Computed values

Cu2S (space group P43212), ion: Cu, by: vacancy, directions: 1 by a search for hops corrected in HSE06 (with a learned potential, which alone relaxed some or all structures) → V_Cu hopping barrier E_mig for the easiest percolating pathway at the HSE06 level 0.23 eV